Computed values

amorphous In2O3, O atom (bonded to 4 In at 2.13 to 2.20 Å), defect-free, quenched sample 7
functional: HSE06 on r²SCAN geometries
remark: such values missed their lab check; a learned potential made the glass
nuclear quadrupole coupling constant C_Q of ¹⁷O: -1.18 MHz

fluorine-terminated m-ZrO2(-111) with a F surface density of 18.0 nm⁻², reaction Zr(NMe2)* + 3 F* → Zr vacancy + ZrF3(NMe2)(g) at a top Zr atom (originally bonded to 6 F; already out on the surface, 6.4 Å from its lattice site), after surface restructuring, in a cell of 1.33 nm²
functional: r²SCAN+rVV10
remark: not checked against measurements; includes a rearrangement of the surface; the surface has many rebuilt forms, and lower ones may exist; the surface is metastable, as it has a lower form
desorption energy (E_des) of the etch product: 2.94 eV

aqueous Si–O hydrolysis (cluster: Si(OH)3-OSi(OH)F2, model for: SiO2, reagent: H2O, assisting species: H3PO4), associative pathway, 3 additional explicit waters, etchant concentration 1 mol/L
functional: LC-ωPBE-D3(BJ)/SMD//B3LYP-D4
remark: this method missed its lab check
Gibbs free energy change from the isolated reactants to the second transition state (hydrogen transfer) at 25 °C: 67.4 kJ mol⁻¹
ΔG of the second intermediate vs. separated reactants (adduct, 25 °C): 62.6 kJ mol⁻¹

ferroelectric LiNbO3 (R3c), Ca at the Li position, atoms exchanged with reservoirs of the pure elements
functional: DFT-HSE06
remark: not checked against measurements
midgap formation energy: -2.43 eV
equilibrium charge state for a mid-gap Fermi level: 1 e
defect formation energy ΔHD,q (q = +1, EF = EV): -4.99 eV

YF3(010), reaction YI* + F* + HI(g) → YI2* + HF(g) at a top Y atom (originally bonded to 8 F), 1.66 nm² cell
functional: rev-vdW-DF2//r²SCAN+rVV10
remark: not checked against measurements
ligand-uptake reaction energy: 0.28 eV

Zn4SeS3 (P-43m), interstitial O, an ordered alloy
functional: DD-RSH-CAM
remark: a lower state may be missing; this method missed its lab check
(2+/+) level relative to the valence band maximum: 0.45 eV
(2+/+) level's depth below the conduction band minimum: 3.26 eV
(+/0) level relative to the valence band maximum: 0.71 eV
(+/0) level's depth below the conduction band minimum: 2.99 eV
(0/2−) level relative to the valence band maximum: 2.25 eV
(0/2−) level's depth below the conduction band minimum: 1.46 eV

bare GaN(10-10) surface, ordered monolayer of the thiol C6HF5S (R-SH → RS* + H*, R = pentafluorophenyl, H* on a surface anion), packing density 2.43 molecules/nm², 2 per supercell
functional: rev-vdW-DF2
remark: not checked against measurements
grafting energy per molecule from the vapour onto the ungrafted surface (favourable when negative): -3.09 eV
areal reaction energy ΔE/A (uncoated surface and gas as reference, ΔE < 0 favorable): -7.5 eV/nm²

loss of one N atom from adsorbed N2O to the Mo(110) surface, leaving NO* and N*, at a CH2CHCH2 precoverage of 2.7 per nm², simulation cell of 1.12 nm² in the surface plane
functional: harmonic transition-state theory on optB88-vdW//rev-vdW-DF2
remark: the same calculation in rev-vdW-DF2 missed its lab check on clean surfaces' barriers
log10 of the backward rate constant in site⁻¹ s⁻¹ at 300 °C and unit coverages: -7.8
log10 of the reactive sticking coefficient at 300 °C, neglecting site blocking by the layer: 0.0

amorphous mixed oxide of indium, gallium and zinc in the atomic proportions 5:1:3, In atom (bonded to 5 O; 3.30 Å from the defect) at an O vacancy holding one H (charge -1; as H on metal; the missing O was bonded to 2 In and 2 Zn; nearest metals Zn at 1.7 Å, Zn at 2.0 Å, In at 2.3 Å, In at 2.4 Å and Ga at 3.5 Å)
functional: HSE06 on r²SCAN geometries
remark: such values missed their lab check, which had only other elements; a learned potential made the glass; it may ionize in a larger cell; metals trap two of the electrons, and in HSE06 such forms are almost never as stable as charge +1
¹¹⁵In nuclear quadrupole coupling constant (C_Q): 246 MHz

SrTiO3(001) (tetragonal, TiO2-terminated), bare before adsorption of 2.5 HCl per nm², reaction HCl(g) → HCl(surface, split or whole), lateral cell area of 1.21 nm²
functional: HSE06//r²SCAN+rVV10
remark: not checked against measurements
cumulative average reaction energy up to this coverage, starting from zero: -1.59 eV
average reaction energy from 0.8 per nm² to this coverage: -1.52 eV

reaction Ti(N(CH3)2)Cl2* → Ti(N(CH3)2)Cl* + Cl* on Si-terminated C49-TiSi2(021) (axes a < c < b)
functional: rev-vdW-DF2
remark: this method missed its lab check
barrier height from the adsorbed reactant to the transition state: 0.13 eV

bare Ag(111), ordered monolayer of the phosphonic acid C11H23O3P (R-PO(OH)2 → RPO3H* + ½ H2, R = undec-10-enyl), 4.63 molecules per nm², 1 per cell
functional: r²SCAN+rVV10 on rev-vdW-DF2 geometries
remark: not checked against measurements
grafting energy per molecule from the vapour onto the ungrafted surface (favourable when negative): -2.19 eV
work function of the bare surface: 4.53 eV

amorphous HfO2 with 6.7 F per nm², F atom (bonded to 4 Hf of the surface) of reacted NF3 (split into NO (with O from the slab, with no bond to the surface) and 3 × F (on Hf)), coverage 0.84 per nm²
functional: r²SCAN+rVV10
remark: one small patch, and a learned potential made the glass; the surface is metastable, as it has a lower form; other products may be lower
minimum adsorbate–substrate bond length d(F–Hf): 2.16 Å
longest adsorbate–surface F–Hf bond: 2.72 Å
height above the topmost non-hydrogen atom of the adsorbate-free surface: -3.5 Å

fluorine substituting for oxygen in amorphous indium zinc oxide with In:Zn = 1:5, O site, d(O–Zn) = 2.02, 2.04, 2.05 Å and d(O–In) = 2.30 Å in the defect-free cell
functional: HSE06 (relaxed in HSE06)
remark: a learned potential made the glass; not checked against measurements; one site in one model
Fermi level, counted upwards from the conduction band minimum, at which the ion takes two electrons and parts into a neutral O vacancy and a distant ion (charge +1): 0.64 eV

gas-phase dissociative electron attachment e⁻ + LaCp2(SH) → LaCp2 + SH⁻
functional: r²SCAN-D4//ωB97X-D3(BJ)
remark: not checked against measurements
0 K thermochemical limit for the reaction: 1.70 eV

pristine Ru(10-10), ordered monolayer of the phosphonic acid C4H11O3P (R-PO(OH)2 → RPO3H* + ½ H2, R = butyl), packing density 4.36 molecules/nm², 1 per supercell
functional: optB88-vdW on rev-vdW-DF2 geometries
remark: not checked against measurements
grafting energy per molecule from the vapour onto the ungrafted surface (favourable when negative): -2.90 eV

amorphous In-Zn mixed oxide with a molar In-to-Zn ratio of 5:1, In atom (neighbours O at 2.04, 2.11, 2.23 and 2.25 Å; H at 1.89 Å; nearest metal In at 3.08 Å; 1.89 Å from the defect) at interstitial H (charge -1; as H on metal; nearest metals In at 1.9 Å, In at 2.0 Å, In at 2.9 Å, Zn at 3.1 Å and Zn at 3.4 Å)
functional: HSE06 ΔSCF on r²SCAN geometries
remark: not checked against measurements; a learned potential made the glass; usually not the lowest form at this charge; without the cell's charged background, about 0.2 eV higher per unit of positive charge
In 3d chemical shift in binding energy, referenced to the average of all In sites in the defect-free film: 0.15 eV

Ge (P63/mmc), hexagonal-diamond structure, in tension along [0001], other stresses relaxed
functional: HSE06 on r²SCAN geometries
remark: on a coarse k-mesh that may miss the band edges
band gap at the r2SCAN maximum stress: 0.00 eV

V_O–Cl pair near the orthorhombic HfO2(100)/amorphous SiO2 heterointerface, depth into orthorhombic HfO2 from interface 1: 0.7 Å
functional: DFT-r2SCAN
remark: one site in one model; not checked against measurements
Eb(Cl) at constant q = +1 (vs. free Cl atom, Eb > 0 means bound): 3.49 eV
Eb(Cl) at constant q = 0 (vs. free Cl atom, Eb > 0 means bound): 2.89 eV
binding energy (positive if bound) relative to a free Cl atom (Fermi level at the CBM of orthorhombic HfO2): 3.13 eV

AlN, O at the N position adjacent to O at the N position, charge -1, spin 1/2, about C1 symmetry, nucleus: Al with 4 N at 1.87 to 1.90 Å, 3.2 Å from the atom with the most spin
functional: PBEsol on HSE06 geometries
remark: this charge is never the stable one; the isotropic part lacks core polarization
a_iso(²⁷Al): 35.8 MHz
²⁷Al anisotropic hyperfine constant b (A∥ = a + 2b): 1.33 MHz

the reaction Ta(NH2)(Cp)* → TaCp(NH)* + H* on N-terminated ε-TaN(10-11)
functional: rev-vdW-DF2
remark: the barrier may be too low, as DFT didn't follow the whole path
N-H bond length in the transition state (breaking bond): 1.38 Å
abs(ν_imag) at the TS, rigid slab: 1299 cm⁻¹
net Bader charge of the adsorbate at the transition state: -0.13 e
E_ZPE(TS) − E_ZPE(IS): -0.14 eV

amorphous mixed oxide of indium, gallium and zinc in the atomic proportions 1:4:1, O atom (of a hydroxyl; neighbours Ga at 1.87 Å (which has 4 O), In at 2.24 Å (6 O), Zn at 2.49 Å (4 O); H at 0.973 Å; 0.97 Å from the defect) at interstitial H (charge +1; as a hydroxyl; nearest metals Ga at 2.3 Å, Ga at 2.6 Å, In at 2.7 Å, Zn at 3.0 Å and Ga at 3.2 Å), 1 eV smearing, energy calibration from the experimental ZnO peak position
functional: r²SCAN with a full core hole
remark: such values missed their lab check; a learned potential made the glass
photon energy at which the O K-edge absorption cross section first reaches 0.25 Mb: 534.18 eV
E_centroid (O K-edge XAS, 528–548 eV): 539.45 eV
O K-edge XAS peak position (1st of 2 peaks): 535.9 eV
absorption peak position E_peak at the O K edge (peak 2 of 2): 538.2 eV

β-Si3N4(0001) surface with 6.0 NH2/nm² and 6.0 NH/nm², reaction N-H* + AlH3(NMe3) → N-AlH2(NMe3)* + H2 (first ligand exchange), periodic cell with a 1.50 nm² cross section
functional: r²SCAN+rVV10
remark: charges from the smooth valence density
Bader partial charge q of the N reaction center in the transition state: -1.88 e
Bader partial charge q of the Al reaction center in the transition state: 2.29 e

amorphous GeSe2, reaction Ge-Se + HF → Ge-F + H-Se of one molecule with one Ge-Se bond, at one 2.37 Å bond picked as typical, with the attacked Ge bonded to 4 Se, and the leaving Se to 2 Ge at an angle of 98° to the bond
functional: r²SCAN+rVV10
remark: not checked against measurements; a learned potential made the glass
E(pre-reaction complex) − E(empty glass) − E(free molecule): -0.45 eV

ZnO (wurtzite), Cd content 8.33% of cation sites, (0001) layer biaxially strained by -1%, one Zn44Cd4O48 quasirandom cell, no configurational averaging
functional: DFT-r2SCAN
remark: not checked against measurements
longitudinal sound velocity v33^D: 6.43 km s⁻¹

amorphous WO3, reaction W-O + HCl → W-Cl + H-O of one molecule with one W-O bond, at the bond with the lowest transition state found
functional: PBE0-D3(BJ) on r²SCAN+rVV10 geometries
remark: barely checked against measurements; a learned potential made the glass; its cells are open ones, with large voids; probably about 0.2 eV too low, to judge by coupled cluster on molecules; the search is unsure in glasses with a metal; the molecule may have easier ways to react; the attacked bond doesn't fully break
Ea (from the molecule's lowest state next to the bond): 0.38 eV

TiSi (Pnma), Sc at the Ti position
functional: PBEsol on r²SCAN geometries
remark: not checked against measurements
defect formation energy of dissolved Sc, chemical potentials fixed by bulk Sc and bulk Ti: 0.20 eV

Si–O bond cleavage in Si(OH)2F-OSi(OH)3 (a cluster model of SiO2) by HF2⁻ in aqueous solution, associative pathway, 6 additional explicit waters, etchant concentration 1 mol/L
functional: LC-ωPBE-D3(BJ)/SMD//B3LYP-D4
remark: this method missed its lab check
ΔG(separated reactants → reactant complex) at 25 °C: -10.1 kJ mol⁻¹
first transition-state free energy with respect to infinitely separated reactants (silicon–fluorine bond formation and hydrogen transfer, 25 °C): 33.5 kJ mol⁻¹
relative Gibbs energy of the intermediate adduct (25 °C, separated reactants taken as zero): 0.1 kJ mol⁻¹
relative Gibbs energy of TS2 (Si-O cleavage and H transfer, 25 °C, separated reactants = 0): 30.2 kJ mol⁻¹
free energy of the product complex with respect to the isolated reactants at 25 °C: -13.1 kJ mol⁻¹

sapphire (Al2O3), N at the O position adjacent to C at the O position, ground-state configuration in each charge state
functional: DFT-HSE06
remark: the spin is unsure; the supercell may bias an open shell's anisotropy; not checked against measurements
min eig(Pij), elastic dipole tensor, q = +1, EF − E_VBM = 0 (positive for expansion): 3.2 eV
elastic dipole tensor, middle principal component, q = +1, EF at VBM, positive if the defect expands the lattice: 12.5 eV
maximum eigenvalue of the elastic dipole tensor Pij for q = +1 and EF = E_VBM (positive = expansive): 18.1 eV

amorphous Ga-Zn mixed oxide with a molar Ga-to-Zn ratio of 1:1, O atom (bonded to 4 Zn; 2.90 Å from the defect) at an O vacancy holding one H (charge +1; as H on metal; the missing O was bonded to 2 Ga and 2 Zn; nearest metals Ga at 1.8 Å, Ga at 2.1 Å, Zn at 2.4 Å, Zn at 2.4 Å and Zn at 3.5 Å)
functional: DFT-r2SCAN
remark: such values missed their lab check; a learned potential made the glass
nuclear quadrupole coupling constant C_Q of ¹⁷O: 2.83 MHz
ηQ: 0.83

amorphous mixed oxide of indium, gallium and zinc in the atomic proportions 2:3:1, O atom (neighbours Ga at 1.94 Å (which has 3 O), Zn at 1.99 Å (4 O), In at 2.12 Å (5 O), In at 2.38 Å (4 O); 2.15 Å from the defect) at an O vacancy holding one H (charge -1; as H on metal; the missing O was bonded to 2 In and 1 Ga; nearest metals In at 1.6 Å, Ga at 2.4 Å, In at 2.4 Å, Ga at 2.8 Å and Zn at 3.1 Å)
functional: LAK ΔSCF on r²SCAN geometries
remark: not checked against measurements; a learned potential made the glass; metals trap two of the electrons, and in HSE06 such forms are almost never as stable as charge +1; without the cell's charged background, about 0.2 eV higher per unit of positive charge
O 1s chemical shift in binding energy, referenced to the average of all O sites in the defect-free film: 0.01 eV

aqueous cleavage of the Si-C bond of Si(OH)F2-CH2SiH3 (a cluster model of SiC or SiCO) by OH⁻ with N(CH3)4⁺, 3 additional explicit water molecules, 1 M preassociated etchant, associative pathway
functional: LC-ωPBE-D3(BJ)/SMD//B3LYP-D4
remark: this method missed its lab check; the change with temperature is unreliable
decadic logarithm of the Eyring–Polanyi rate per bond in s⁻¹ at 80 °C with the pre-formed etchant complex at 1 mol dm⁻³: -6.9